Calculated properties

near-interface carbon interstitial in Al₂O₃/4H-SiC(0001), interface 2 between 4H-SiC (C face, (0001̄)) and amorphous Al₂O₃, 4.4 Å into the Al₂O₃, bonded to 1 Al + 2 O at charge +2, to 3 Al + 1 O at charge -2
functional: HSE
remark: one site in one model; includes a wider rearrangement of the stack; this method missed its lab check; includes rebonding
mass-weighted distortion ΔQ (+2/0): 22.7 amu^½ Å

OH-terminated α-cristobalite SiO₂(101) with 4.9 OH nm⁻² as single silanols, reaction O-H* + SiMe3(NHSiMe3) + MeNH2 → O-SiMe3* + SiMe3(NH2) + MeNH2 (first ligand exchange), computational cell spanning 1.63 nm^2
functional: HSE06-D3(BJ)//r²SCAN+rVV10 with a ωB97M-V cluster correction
remark: not checked against measurements
co-adsorption energy of both molecules before reaction, negative if bound: -1.71 eV
reaction energy with reactants and products at infinite separation: -0.82 eV

cleavage of the Si–O bond by H₃PO₄ in water for the Si(OH)₃-OSiH₃ cluster model of SiO₂, no further explicit waters, etchant at 1 mol/L, associative path
functional: r²SCAN-D4/SMD//B3LYP-D4
remark: this method missed its lab check
Gibbs free energy of activation ΔG‡ at 25 °C for the greatest climb from the reactants or any previously reached minimum: 72.5 kJ/mol
lg(k/s⁻¹) per bond from Eyring theory at 25 °C and c(etchant) = 1 mol/L: 0.1

CH3 adsorbed on Si-terminated MnP-type RhSi(011) (axes b < a < c) precovered with 20.2 Rh per nm², 1.58 nm² cell
functional: r²SCAN+rVV10//rev-vdW-DF2
remark: the same calculation in rev-vdW-DF2 missed its lab check on clean surfaces
binding energy to the surface (negative if bound): -2.23 eV
adsorption energy penalty vs. the clean surface (positive = weaker binding): 0.35 eV

five-coordinate site of GaF₃(011̄2), reaction Ga(OH)* + F* + H2O(g) → Ga(OH)2* + HF(g) at a top Ga atom (originally bonded to 5 F), in-plane supercell area: 2.01 nm2
functional: ωB97M-V//r²SCAN+rVV10
remark: not checked against measurements
reaction energy of the ligand's uptake: -0.05 eV

2-atom In cluster on the clean buckled-dimer Si(100)-p(2×2) surface, lowest-energy 2D structure, lying flat
functional: r²SCAN+rVV10
shortest intracluster In–In distance: 2.87 angstrom
shortest bond length to surface Si: 2.66 angstrom
overall charge state of the cluster from Bader charge analysis: 0.65 e
sum of the Hirshfeld spin moments of the cluster atoms: 0.0 μB
E_adh (vs. isolated cluster at its as-adsorbed geometry, positive if bound): 4.99 eV

amorphous In-Ga-O with In:Ga = 1:5, O atom (neighbours Ga at 1.86 Å (which has 4 O), Ga at 1.88 Å (5 O), Ga at 2.20 Å (5 O)), defect-free, melt-quenched sample 8, broadened by 1 eV, energy scale aligned to the experimental peak of ZnO
functional: LAK with a full core hole on r²SCAN geometries
remark: such values missed their lab check; a learned potential made the glass
photon energy at which the O K-edge absorption cross section first reaches 0.25 Mb: 532.60 eV
center of gravity of the O K-edge absorption from 528 to 548 eV: 538.62 eV
1st peak energy in O K-XANES (of 4 peaks): 534.5 eV
O K-edge absorption peak energy (2nd of 4 peaks): 539.3 eV
O K-edge absorption peak energy (3rd of 4 peaks): 542.6 eV
oxygen K-edge absorption peak energy (4th of 4 peaks): 544.7 eV

CuAl₂ (space group I4/mcm, No. 140), cleavage fracture on (110) planes, C16, cut across a 1.35 Å spacing, both faces Al-terminated with 1 and 2 Al per cell in the outer layers
functional: r²SCAN
remark: not checked against measurements
relaxed W_sep (1×1 cell, total for the two surfaces): 2.42 J/m²
ideal work of separation W_sep to create two unrelaxed surfaces: 2.52 J/m²
σ_max of the rigid traction–separation curve: 17.0 GPa
critical opening δc at peak cohesive stress: 0.52 angstrom
rigid decohesion energy per bond crossing the cleavage plane: 0.36 eV

CoSi (space group P2₁3, No. 198), iodine in an interstitial position, I replaces Si, displaced Si sits on a Co site, displaced Co goes off-lattice (lowest-energy site), 6 Co/7 Si neighbours
functional: r²SCAN
remark: rough, from a coarse k-mesh
relaxation volume ΔV_rel: 34.1 Å3

amorphous SrTiO3, reaction Sr-O + NH3 → Sr-NH2 + H-O of one molecule with one Sr-O bond, at one 2.54 Å bond picked for a low transition state, with the attacked Sr bonded to 6 O, and the leaving O to 1 Ti and 3 Sr at angles of 98°, 109° and 133° to the bond
functional: rev-vdW-DF2 on r²SCAN+rVV10 geometries
remark: the same calculation in r2SCAN+rVV10 missed its lab check on reaction energies; a learned potential made the glass; other bonds change too; the search is unsure in glasses with a metal; the attacked bond doesn't fully break
energy change on reaction, starting from the free gas and the gas-free glass (negative when favoured): 0.29 eV

interstitial oxygen near the interface between amorphous HfO₂ and the underlying amorphous InGa₃Zn₂O₈, d = 0.1 Å from interface 2 (a-HfO₂ side), Hf_1O_2 neighbour shell at q = +2, Hf_2In_1 at q = -2
functional: HSE
remark: one site in one model
net spin magnetic moment in charge state -2: 0.00 μB
length of the shortest bond formed by the O atom, with Hf, charge state -2: 2.071 angstrom
partial charge of the oxygen atom from intrinsic atomic orbitals, charge state -2: -0.80 e

Mo₂C (space group Pbcn, No. 60), Gaᵢ migration, setting with a shortest and b longest
functional: PBEsol on r²SCAN geometries
remark: not checked against measurements
migration energy along [001]: 1.37 eV
barrier to long-range 3D migration: 2.29 eV
transition-state solution energy of Ga, highest saddle, vs. elemental bulk Ga: 5.87 eV

Ir(MeCp)(cod) adsorbed on Ir(111) precovered with 5.6 CO per nm², 1.61 nm² cell, cod: 1,5-cyclooctadiene
functional: rev-vdW-DF2
remark: this method missed its lab check on clean surfaces
binding energy to the surface (negative if bound): -1.11 eV
adsorption energy penalty vs. the clean surface (positive = weaker binding): 0.18 eV

gas-phase reaction CH2CCHNH2 → CH2CCNH + H2
functional: optB88-vdW//PBE0-D3(BJ)
remark: not checked against measurements
298 K enthalpy of reaction: 109.0 kJ/mol

SiOCN (amorphous, 11 at% H, model formula Si₄₀O₄₀N₁₈C₁₀H₁₄), reaction Si-C + HCl → Si-Cl + H-C of one molecule with one Si-C bond, representative Si–C bond (1.88 Å) at an Si with 2 O, 1 N and 1 C neighbours, the leaving C having 4 Si neighbours at 105°, 111° and 122° to it
functional: transition-state theory on r²SCAN+rVV10
remark: not checked against measurements; the glass is a bond-switching model; the highest of 2 saddles; rough, as the saddle's unstable mode wasn't resolved; a higher saddle may lie on the way; no tunnelling or back reaction
log10 of the pre-exponential factor in s⁻¹ at 900 °C, including the zero-point contribution: 11.5

gas-phase reaction GaCl2(NHtBu) → GaCl2(NH2) + Me2C=CH2
functional: ωB97M-V//PBE0-D3(BJ)
remark: not checked against measurements
ΔG_rxn at 298 K and 1 bar: 10 kJ/mol
ΔG_rxn at 500 K and 1 bar: -28 kJ/mol